Within HSE06 (partly with r²SCAN force constants) + T-matrix and Boltzmann transport, an O substitutional on C in 3C-SiC (charge state +1, 1 unpaired electron, free-carrier scattering neglected, defect concentration 1 × 10²⁰ cm⁻³) (remark: the same calculation in r2SCAN missed its lab check on dopants that give free carriers; the defect's scattering is probably a little low; leaves out scattering by the defect's spin or reorientation) is found to have a mean phonon-defect scattering rate (2 THz) of 0.55 ns⁻¹, a mean phonon-defect scattering rate (3 THz) of 4.7 ns⁻¹, a mean phonon-defect scattering rate (4 THz) of 52 ns⁻¹, a mean phonon-defect scattering rate (6 THz) of 90 ns⁻¹, a mean phonon-defect scattering rate (8 THz) of 32 ns⁻¹ and a mean phonon-defect scattering rate (12 THz) of 44 ns⁻¹.